With DFT (PBEsol), we obtain for Cu substituting for Zn (site 1 of 2) in HZn2PO5 in P-1 (1 in 8) a substitution energy E_sub of 2.29 eV.
With PET-OMat-S (machine-learned potential), we obtain for the Mn(Os) defect in orthorhombic OsB2 (substituted fraction x = 1/8) a substitution energy E_sub of -0.61 eV.
Calculations on the N(O) defect in Ti2CO in R-3m (substituted fraction x = 1/7) with DFT (PBEsol) yield a substitution energy E_sub of 1.62 eV.
With DFT (PBE), we obtain for the Pb(Sn) defect (next to 4 Sn) in ordered Si0.5Sn0.5 in P3m1 (substituted fraction x = 1/12) a substitution energy E_sub of 0.50 eV.
Calculations on the As(S) defect in ordered W0.25Mo0.75S0.25Te1.75 in Pm (substituted fraction x = 1/4) with DFT (r2SCAN) (remark: doubtful: it includes the strain energy of another functional's geometry) yield a substitution energy E_sub of 1.44 eV.
Calculations on the Si(B) defect in hexagonal Mg3BN3 (substituted fraction x = 1/8) with DFT-LDA (remark: doubtful: it includes the strain energy of another functional's geometry) yield a substitution energy E_sub of 2.53 eV.
With LAK, we obtain for the Al(Si) defect (site 2 of 2) in 4H-SiC in P63mc (substituted fraction x = 1/16) (remark: doubtful: it includes the strain energy of another functional's geometry) a substitution energy E_sub of 1.75 eV.
Calculations on Mg substituting for In in zinc-blende InSb in F-43m (1 in 16) with DFT-LDA (remark: doubtful: it includes the strain energy of another functional's geometry) yield a substitution energy E_sub of -0.04 eV.